Task: estimate the ωB97M-V//ωB97X-D3(BJ) result for the electron-induced heterolytic cleavage ZrCl₄(NH₃) → ZrCl₃(NH₃)⁺ + Cl⁻ in the gas phase (remark: not checked against measurements).
Answer: thermochemical threshold energy at 0 K 7.42 eV

Task: estimate the PBE0-D3(BJ)//ωB97X-D3(BJ) result for the electron-induced heterolysis WCl₃(OH) → WCl₃⁺ + OH⁻ in the gas phase (remark: not checked against measurements; a ground state's spin is unsure).
Answer: thermochemical threshold energy at 0 K 10.73 eV

Q: What does CCSD(T)//ωB97X-D3(BJ) give for the RuI(CO)₂ + I⁻ channel of DEA to gaseous RuI₂(CO)₂ (remark: not checked against measurements)?
A: The thermochemical threshold energy at 0 K is -0.85 eV.

Q: What does CCSD(T)//ωB97X-D3(BJ) give for the gas-phase DEA reaction NbOBr + e⁻ → NbBr⁻ + O (remark: not checked against measurements; some of this molecule's thresholds have a large triples correction; a ground state's spin is unsure)?
A: The thermochemical threshold energy at 0 K is 6.50 eV.

Task: estimate the B2GP-PLYP-D3(BJ)//ωB97X-D3(BJ) result for the W(OH) + Cl⁻ channel of DEA to gaseous WCl(OH) (remark: not checked against measurements; a ground state's spin is unsure).
Answer: thermochemical threshold energy at 0 K 1.45 eV

Task: estimate the B2GP-PLYP-D3(BJ)//ωB97X-D3(BJ) result for the ReOF₃ + F⁻ channel of DEA to gaseous ReOF₄ (remark: not checked against measurements).
Answer: thermochemical threshold energy at 0 K 1.40 eV

Q: What does PBE0-D3(BJ)//ωB97X-D3(BJ) give for the InCl + F⁻ channel of DEA to gaseous InFCl (remark: not checked against measurements)?
A: The thermochemical threshold energy at 0 K is -0.56 eV.

Q: What does ωB97M-V//ωB97X-D3(BJ) give for the gas-phase ion-pair formation e⁻ + Et2S2 → CH3CH2SS⁻ + C2H5⁺ + e⁻ (parent molecule: diethyl disulfide) (remark: not checked against measurements)?
A: The thermochemical threshold energy at 0 K is 8.75 eV.